At the r²SCAN level, an O atom (bonded to 1 Ga and 2 Zn; to 1 Ga and 3 Zn without the defect; 3.63 Å from the defect) at interstitial H (charge -1; as a hydroxyl; nearest metals In at 2.5 Å, Ga at 2.6 Å, Ga at 2.7 Å, In at 2.8 Å and Ga at 2.9 Å) in InGaZnO4 with an amorphous structure (remark: not checked against measurements; a learned potential made the glass; metals trap two of the electrons, and in HSE06 such forms are almost never as stable as charge +1; without the cell's charged background, about 0.2 eV higher per unit of positive charge; with the core hole its sign may differ) shows an initial-state O 1s binding-energy shift (relative to its element's mean in the defect-free film) of -0.38 eV and an initial-state O 1s binding-energy shift (relative to the same atom without the defect) of -0.83 eV.
At the r2SCAN on HSE06 geometries level, Mg on Si's site in alpha-quartz SiO2 (P3221) (charge -1, spin 1/2, about C1 symmetry, nucleus: Si with 4 O at 1.56 to 1.64 Å, 3.65 Å from the atom with the most spin) (remark: HSE06, which gave the structure, may spread the hole too far) shows a net spin on the atom (in its Voronoi cell) of -0.001 electrons.
According to HSE06 ΔSCF on r2SCAN+rVV10 geometries, an N atom (bonded to 2 H and C, and to Hf of the surface; donating an H bond to O) of intact adsorbed BuNH2 on hydroxyl-covered monoclinic HfO2(-111) with OH densities of 2.3 nm⁻² (terminal) and 2.3 nm⁻² (bridging) (0.76 nm⁻² coverage) (remark: its lab check passed, but had no case like this) has a core-level N 1s binding energy (from the vacuum level of the adsorbate-free surface, calibrated to one measured line) of 404.61 eV.